First-principles data

With LDA, we obtain for a neutral Se monovacancy (VSe) (site 7 of 8) in PtSe$_8$Sn$_2$Ti (P3m1) (36-atom supercell, referenced to the pure elements) (remark: doubtful: it includes the strain energy of another functional's geometry) a formation energy of 1.31 eV. Calculations on S-site Sb (SbS) (next to 1 In, 2 Mg and 1 Sc) in InMgS$_4$Sc (Imma) (1/16 substitution) with HLE17 (remark: doubtful) yield a net spin moment of the cell of 0.335 μB and a largest spin moment on one atom of 0.120 μB. With PBEsol, we obtain for Pt-site Sc (ScPt) in moncheite (platinum ditelluride) (1/9 substitution) a lattice constant a of 4.036 Å, a lattice constant c of 5.318 Å, a mean distance from the doped site to its 6 nearest neighbours of 2.811 Å and a change in volume per atom of 2.560 %. Calculations on Se-site P (PSe) in CS$_2$SeY$_4$ (P2/m) (P doping level: 16.7%) with LDA yield a density of states within about 0.4 eV of the Fermi level of 0.282 states/eV per atom.